First-principles data

compound & space group & system & theory & remark & result \\
\hline
GaLiRhZn & Pm & +0.75% [001] uniaxial strain & r2SCAN & doubtful: the cell may not be fully relaxed & distance from Rh to its farthest first-shell neighbor 3.255 Å \\
CrRh6Ru2 & C2/m & biaxially strained by +1.2% in the (001) plane & r2SCAN & - & distance from Rh to its farthest first-shell neighbor 2.898 Å; relative change in the (001) interplanar spacing -0.735 % \\
Al6Co4NiRh & Imm2 & - & PBEsol & - & distance from Rh to its farthest first-shell neighbor 2.868 Å \\
Pt4Rh3 & Immm & at p = 8 GPa & r2SCAN & - & distance from Rh to its farthest first-shell neighbor 2.770 Å; change in cell volume -2.662 % \\
Ru5Rh & C2/m & -1.2% biaxial strain in the (001) plane & r2SCAN & - & distance from Rh to its farthest first-shell neighbor 2.733 Å; relative change in the (001) interplanar spacing 0.903 % \\
IrRh3Al12 & Imm2 & - & r2SCAN & - & distance from Rh to its farthest first-shell neighbor 2.801 Å \\
Co6RhRu & Pmm2 & biaxially strained by -1% in the (001) plane & PBEsol & - & distance from Rh to its farthest first-shell neighbor 2.563 Å; relative change in the (001) interplanar spacing 0.770 % \\
MnNi2RhSe8 & C2/m & at p = 2 GPa & r2SCAN+rVV10 & not the ground state & distance from Rh to its farthest first-shell neighbor 2.463 Å; change in cell volume -3.618 % \\
HfIn4Rh6Ti & Amm2 & biaxially strained by -2% in the (001) plane & r2SCAN & - & distance from Rh to its farthest first-shell neighbor 3.345 Å; relative change in the (001) interplanar spacing 2.239 % \\
CoPt6Rh2Sc3 & C2/m & biaxially strained by -2.4% in the (001) plane & r2SCAN & - & distance from Rh to its farthest first-shell neighbor 2.855 Å; relative change in the (001) interplanar spacing 1.555 % \\